{"formula": "ThPtSn", "sg": "F-43m", "xc": "r2SCAN+rVV10", "magnetic moment per atom [Bohr magnetons per atom]": 0.0}
{"formula": "BaAl2", "sg": "#191", "xc": "r2SCAN", "magnetic moment per atom [Bohr magnetons per atom]": 0.0}
{"formula": "SrMnO4(NO3)", "sg": "R3m", "xc": "r2SCAN+rVV10", "magnetic moment per atom [Bohr magnetons per atom]": 0.0}
{"formula": "ThOI2", "sg": "#12", "xc": "r2SCAN+rVV10", "magnetic moment per atom [Bohr magnetons per atom]": 0.0}
{"formula": "Rh6SiAsP", "sg": "#107", "xc": "PBEsol", "magnetic moment per atom [Bohr magnetons per atom]": 0.0}
{"formula": "BaSrAuSn", "sg": "#216", "xc": "r2SCAN", "magnetic moment per atom [Bohr magnetons per atom]": 0.0}
{"formula": "BaBe3O4", "sg": "#190", "xc": "r2SCAN+rVV10", "magnetic moment per atom [Bohr magnetons per atom]": 0.0}
{"formula": "double perovskite Ba2YSbO6", "sg": "Fm-3m", "xc": "r2SCAN", "magnetic moment per atom [Bohr magnetons per atom]": 0.0}
{"formula": "MgCoGa2", "sg": "Pnma", "xc": "r2SCAN", "magnetic moment per atom [Bohr magnetons per atom]": 0.0}
{"formula": "monocalcium aluminate (CaAl2O4)", "sg": "#63", "xc": "r2SCAN", "magnetic moment per atom [Bohr magnetons per atom]": 0.0}
{"formula": "scandium oxysulfide (Sc2O2S)", "sg": "#164", "xc": "r2SCAN", "magnetic moment per atom [Bohr magnetons per atom]": 0.0}
{"formula": "TlGaO2", "sg": "#155", "xc": "r2SCAN", "magnetic moment per atom [Bohr magnetons per atom]": 0.0}
{"formula": "ThIrGa3", "sg": "I4mm", "xc": "r2SCAN", "magnetic moment per atom [Bohr magnetons per atom]": 0.0}
{"formula": "I-copper tungsten sulfide", "xc": "HSE06+D3", "magnetic moment per atom [Bohr magnetons per atom]": 0.0}
{"formula": "SrCa2V2O8", "sg": "R-3", "xc": "r2SCAN", "magnetic moment per atom [Bohr magnetons per atom]": 0.0}
{"formula": "KTlBr2", "sg": "#166", "xc": "r2SCAN+rVV10", "magnetic moment per atom [Bohr magnetons per atom]": 0.0}